DFT results

Compound, Symmetry, System, Functional, Remark, Result
bixbyite In2O3, #206, "Co_In, indium site having 6 oxygen neighbours, mean distance 2.18 Å, excess of spin-up over spin-down worth 3 μB at charge +1 and 4 μB at charge 0, charge +1 relaxed to a metastable form", HISS, "the host also self-traps holes; such barriers missed their lab check, and real ones can be far lower", classical capture barrier from the configuration-coordinate curves (hole capture at charge 0) 0.01 eV; Marcus capture barrier (hole capture at charge 0) 0.04 eV
cubic Y2O3, Ia-3, "vacancy of Y, on the Y site with 6 O neighbours at a mean 2.28 Å, net spin 2 μB at charge +1 and 1 μB at charge 0", DD-r2SCAN, "the carrier changes its orbital on the way; the host also self-traps holes; from an extrapolated curve; such barriers missed their lab check, and real ones can be far lower", classical capture barrier from the configuration-coordinate curves (hole capture at charge 0) 0.03 eV